Calculated properties

| Crystal | Functional | Remark | log10 of the solute diffusion coefficient in cm²/s |
|---|---|---|---|
| Pb dissolved in Ag at 375 °C | PBEsol barriers and modes in the five-frequency model | - | -13.88 |
| Sb in a dilute Ir–Sb alloy at 800 °C and +0.5 GPa | PBEsol barriers and modes in the five-frequency model | positive pressure is hydrostatic tension | -21.60 |
| Sb in a dilute Cu–Sb alloy at 350 °C and +0.4 GPa | PBEsol barriers and modes in the five-frequency model | positive pressure is hydrostatic tension | -15.75 |
| Pb dissolved in Ir at 770 °C | PBEsol barriers and modes in the five-frequency model | - | -21.69 |
| Ag dissolved in Al at 265 °C | PBEsol barriers and modes in the five-frequency model | - | -13.78 |
| Tl in a dilute Cu–Tl alloy at 425 °C and +1.4 GPa | PBEsol barriers and modes in the five-frequency model | positive pressure is hydrostatic tension | -14.35 |
| Ta in Cu at 575 °C and −0.8 GPa | PBEsol barriers and modes in the five-frequency model | positive pressure is hydrostatic tension | -13.90 |
| Cd in a dilute Cu–Cd alloy at 415 °C and −0.8 GPa | PBEsol barriers and modes in the five-frequency model | positive pressure is hydrostatic tension | -16.48 |
| Sn in a dilute Ag–Sn alloy at 220 °C and −0.8 GPa | PBEsol barriers and modes in the five-frequency model | positive pressure is hydrostatic tension | -18.87 |
| In in a dilute Cu–In alloy at 430 °C and +1.5 GPa | PBEsol barriers and modes in the five-frequency model | positive pressure is hydrostatic tension | -14.76 |
| Sb in a dilute Ag–Sb alloy at 192 °C and +1 GPa | PBEsol barriers and modes in the five-frequency model | positive pressure is hydrostatic tension | -18.01 |
| Nb in a dilute Cu–Nb alloy at 535 °C and −0.3 GPa | PBEsol barriers and modes in the five-frequency model | positive pressure is hydrostatic tension | -13.96 |